formula & case & theory & remark & E_vac − E_CBM [eV] \\
\hline
CdSe & sheet & DFT (LDA) & doubtful & 4.1 \\